Computed values

compound, symmetry, system, method, remark, result
beta-Ga2O3, C2/m, "complex formed by interstitial oxygen and a zirconium-for-gallium substitution, in its lowest form at each charge", r²SCAN, not checked against measurements, "relaxation volume (charge -1, Fermi level at the valence band top) 19.3 Å³; relaxation volume (charge -1, Fermi level at the conduction band bottom) 12.0 Å³; slope of the formation energy with tensile biaxial strain in the (001) plane (charge -1, Fermi level at the valence band top) -314 meV/%; slope of the formation energy with tensile strain under uniaxial stress along [100] (charge -1, Fermi level at the valence band top) -57 meV/%"
3C-SiC, F-43m, "interstitial Zr, in the lowest form on its migration path", r²SCAN, a rival form or path lies close; not checked against measurements, "relaxation volume (charge +2, Fermi level at the valence band top) 19.4 Å³; relaxation volume (charge +2, Fermi level at the conduction band bottom) 18.5 Å³"